* BiNO5Sr (P1), Sn at the Bi position (Sn_Bi), 1 in every 4 substituted: r2SCAN net spin moment of the cell 1 μB, largest spin moment on one atom 0.137 μB
* Fe2O5Zr (Cmcm), neutral Zr-on-Fe antisite defect (Zr_Fe), 48 atoms per supercell: r2SCAN (remark: doubtful: the moment doesn't fit the electron count, so bands are partly filled on this k-mesh) net spin moment of the cell 4.316 μB, largest spin moment on one atom 3.955 μB
* fluorite O2U, N at the O position (N_O), 1 in every 16 substituted: PBEsol+U net spin moment of the cell 15 μB, largest spin moment on one atom 1.680 μB
* zinc-blende CdTe, Si at the Te position (Si_Te), 6.25% Si doping: PBEsol (remark: doubtful) net spin moment of the cell 0.218 μB, largest spin moment on one atom 0.025 μB
* AgCoY2 (P4/mmm), Al at the Co position (Al_Co), 1 in every 8 substituted: HSE06 (remark: doubtful) net spin moment of the cell 8.424 μB
* RuGaF6 (R-3), neutral Li interstitial, 32-atom cell: BLYP net spin moment of the cell 3 μB, largest spin moment on one atom 0.641 μB
* Si2CN4 (Aea2), Rh substituting for Si, 25% Rh: PBEsol net spin moment of the cell 0.984 μB, largest spin moment on one atom 0.387 μB
* As6B8PSb (Cm), neutral As vacancy defect (Vac_As) (site 4 of 6), 32 atoms per supercell: PBEsol net spin moment of the cell 1 μB, largest spin moment on one atom 0.162 μB